DFT results

Sc2ZrFe9 (space group R-3m, no. 166) / DFT-r2SCAN / saturation magnetisation μ_0M_s 1.25 T / spin polarization of the density of states at the Fermi level -35 %
Ba9Ca3La4Fe8O30 (space group P1, no. 1) / r²SCAN+U / saturation magnetisation μ_0M_s 0.28 T
CaMn8S16 (space group P-3m1, no. 164) / r²SCAN+rVV10 / saturation magnetisation μ_0M_s 0.63 T / spin polarization of the density of states at the Fermi level 100 %
Fe2Rh4GaAl (space group P4/mmm, no. 123) / DFT-r2SCAN / saturation magnetisation μ_0M_s 0.97 T / spin polarization of the density of states at the Fermi level -75 %
Rb3PuBr6 (space group P21/c) / r²SCAN+rVV10 / saturation magnetisation μ_0M_s 0.15 T
CuV2Se2S2 (space group F-43m, no. 216) / DFT-r2SCAN / saturation magnetisation μ_0M_s 0.28 T
CsBaNpBr6 (space group P-31c) / r²SCAN+U / saturation magnetisation μ_0M_s 0.11 T
Mn6NiRh5 (space group Immm, no. 71) / DFT-r2SCAN / saturation magnetisation μ_0M_s 1.83 T / spin polarization of the density of states at the Fermi level 65 %
Rb2NiPu3O12 (space group P-1, no. 2) / r²SCAN+U / saturation magnetisation μ_0M_s 0.23 T
Cs2NaMo3F12 (space group R-3m, no. 166) / r²SCAN+U / saturation magnetisation μ_0M_s 0.32 T
C4H14Cl4CuN2 (space group P21/c) / r²SCAN+rVV10 / saturation magnetisation μ_0M_s 0.047 T
NiPd5 (space group P4/mmm) / DFT-r2SCAN / saturation magnetisation μ_0M_s 0.37 T / spin polarization of the density of states at the Fermi level -67 %
ZnV2Te4 (space group I4_1/amd, no. 141) / r²SCAN+rVV10 / saturation magnetisation μ_0M_s 0.26 T / spin polarization of the density of states at the Fermi level 61 %
Cr3FeNi12 (space group P4/mmm) / DFT-r2SCAN / saturation magnetisation μ_0M_s 0.97 T / spin polarization of the density of states at the Fermi level 19 %
Y3Fe13B2 (space group P6/mmm, no. 191) / DFT-r2SCAN / saturation magnetisation μ_0M_s 1.35 T / spin polarization of the density of states at the Fermi level -29 %
EuBrCl2 (space group Pm, no. 6) / r²SCAN+rVV10 / saturation magnetisation μ_0M_s 0.67 T / spin polarization of the density of states at the Fermi level 98 %
Co3Si (space group Pnma, no. 62) / DFT-r2SCAN / saturation magnetisation μ_0M_s 0.12 T / spin polarization of the density of states at the Fermi level -30 %
KTl2Pa3S8 (space group R3m, no. 160) / r²SCAN+rVV10 / saturation magnetisation μ_0M_s 0.053 T / spin polarization of the density of states at the Fermi level 100 %
FeCoRh2 (space group I-4m2, no. 119) / DFT-r2SCAN / saturation magnetisation μ_0M_s 1.53 T / spin polarization of the density of states at the Fermi level -36 %
RbCr3Te5 (space group C2/m, no. 12) / r²SCAN+rVV10 / saturation magnetisation μ_0M_s 0.14 T
Ba6Ag3Zn (space group P2_1/m, no. 11) / DFT-r2SCAN / saturation magnetisation μ_0M_s 0.007 T / spin polarization of the density of states at the Fermi level -19 %
La2Fe3Al9 (space group C2/c, no. 15) / DFT-r2SCAN / saturation magnetisation μ_0M_s 0.074 T / spin polarization of the density of states at the Fermi level -27 %
Cu7O4(TeO4)2(SO4)2 (space group P-1, no. 2) / DFT-r2SCAN / saturation magnetisation μ_0M_s 0.030 T / spin polarization of the density of states at the Fermi level 100 %
Zr4AuC3 (space group P6_3/mmc, no. 194) / DFT-r2SCAN / saturation magnetisation μ_0M_s 0.049 T / spin polarization of the density of states at the Fermi level -13 %